| Formula | Method | Remark | Result |
|---|---|---|---|
| P-4m2 AlGaAs2(100) [zincblende (110)] on Fm-3m MgO(100) | r2SCAN+rVV10 | - | work of separation W$_{sep}$ 0.56 J/m^2; shortest distance across the interface 1.89 Å; interface dipole (ID) 2.39 eV |
| BN(110) [F$\bar{4}$3m] with a Ta$_2$N(10$\bar{1}$0) [P$\bar{3}$1m] overlayer | r2SCAN+rVV10 | this method failed a lab check: work of separation | work of separation W$_{sep}$ 2.32 J/m^2 |
| Bi$_{12}$GeO$_{20}$(100) [I23] with a RhSi(100) [P2$_1$3] overlayer | r2SCAN+rVV10 | this method failed a lab check: work of separation | work of separation W$_{sep}$ 1.25 J/m^2 |
| Pd$_5$B$_2$(11$\bar{1}$) [C2/c] with a ZrN(100) [Fm$\bar{3}$m] overlayer | r2SCAN+rVV10 | - | work of separation W$_{sep}$ 2.50 J/m^2; shortest distance across the interface 2.15 Å; work function of the film minus that of the substrate -2.73 eV |
| interface between Rh(111) and AlN(11$\bar{2}$0) | r2SCAN+rVV10 | this method failed its lab check | work of separation W$_{sep}$ 2.48 J/m^2; interfacial work of adhesion (bounded above by 2γ of the metal) 2.48 J/m^2; Young's contact angle 94 degrees |
| interface between In(101) and ReB$_2$(10$\bar{1}$0) | r2SCAN+rVV10 | - | work of separation W$_{sep}$ 2.53 J/m^2; interfacial work of adhesion (bounded above by 2γ of the metal) 1.03 J/m^2; Young's contact angle 0 degrees; vertical distance across the interface 2.17 Å |
| GeAsSe(001) [Pnna] with a B(01$\bar{1}$2) [R$\bar{3}$m] overlayer | r2SCAN+rVV10 | - | work of separation W$_{sep}$ 1.86 J/m^2; shortest distance across the interface 2.01 Å; interface dipole (ID) -0.09 eV |
| CrN(100) [Fm$\bar{3}$m] with a ScPt$_3$(110) [Pm$\bar{3}$m] overlayer | r2SCAN+rVV10 | this method failed a lab check: work of separation | work of separation W$_{sep}$ 2.83 J/m^2 |